DFT-PBEsol run on beta-Si₃N₄, 10 GPa finished: εs = 8.1; vs lab value: Si3N4 (P63/m) at ambient pressure: static permittivity 7.9 (ceramic, hot-pressed, at 10 GHz)
DFT-PBEsol run on SnSe₂ (space group I4̄2d) (remark: doubtful) finished: εs = 15.8; vs lab value: SnSe2 (P-3m1): static permittivity 23.2 (in the basal plane, infrared reflectivity)
DFT-PBEsol run on Ba₂YNbO₆ (space group Fm3̄m), +2% equibiaxial strain in (111), other strain components zero finished: εs = 148.0; vs lab value: unstrained Ba2YNbO6 (Fm-3m): static permittivity 29 (ceramic, 300 K, at 4.9 GHz)
DFT-PBEsol run on Li4AsH (space group I41/a), -0.75% uniaxial strain along [001] finished: εs = 23.3
DFT-PBEsol run on CaHF (space group F4̄3m) finished: εs = 8.6
DFT-PBEsol run on Mg2GeO4 (space group Fd-3m), +1% biaxial strain in the (110) plane finished: εs = 8.7
DFT-PBE run on Bi₂InGaO₆ (space group P6̄m2) finished: εs = 57.7
r2SCAN+D3(BJ) run on Zr2As3PS12 (space group Pm) finished: εs = 10.6